{"compound": "Sn2In5Ag3Au2", "space_group": "No. 8", "system": "(001) biaxial strain, ε = +1%", "method": "PBEsol", "distance from tin to the furthest atom in its first coordination sphere [angstrom]": 3.541}
{"compound": "chalcopyrite copper gallium diselenide", "space_group": "No. 122", "system": "(001) biaxial strain, ε = +2.4%", "measured": "unstrained CuGaSe2 (chalcopyrite, I-42d): a = 5.6 Å (X-ray diffraction), density = 5.57 g/cm³ (X-ray density, X-ray diffraction)", "method": "r2SCAN", "lattice parameter along the a axis [angstrom]": 5.745, "unit-cell parameter c [angstrom]": 10.78, "crystal density [g/cc]": 5.435, "average nearest-neighbor distance ⟨d_NN⟩ [angstrom]": 2.435, "minimum first-shell distance around Ga [angstrom]": 2.444, "distance from gallium to the furthest atom in its first coordination sphere [angstrom]": 2.444}
{"compound": "GeCO4", "space_group": "C2", "method": "PBE", "crystal density [g/cc]": 3.503, "average nearest-neighbor distance ⟨d_NN⟩ [angstrom]": 1.484, "lattice parameter along the a axis [angstrom]": 4.599, "b-axis length [angstrom]": 7.879, "unit-cell parameter c [angstrom]": 7.785, "lattice parameter β (conventional cell) [°]": 92.61}
{"compound": "ReWTe4", "system": "freestanding sheet", "method": "r2SCAN", "vacuum work function [eV]": 4.5}
{"compound": "ReWS4", "space_group": "P-6m2", "method": "MACE-MPA-0 (machine-learned potential)", "remark": "doubtful: it includes the strain energy of another functional's geometry", "formation energy from the elements [eV/atom]": -0.5}
{"compound": "Pb5C3Ge2", "space_group": "No. 156", "system": "pressure: 1 GPa", "method": "r2SCAN", "calculated band gap [eV]": 0.0}
{"compound": "D022 tantalum trialuminide", "method": "PBE", "N(E) within ~0.2 eV of E_F [states/eV per atom]": 0.165, "avg. Fermi velocity v_F [10⁵ m/s]": 3.442}
{"compound": "GeSb2S4", "space_group": "R3m", "system": "+3% uniaxial strain along [11-20]", "method": "rev-vdW-DF2", "mean atomic volume [Å^3/atom]": 23}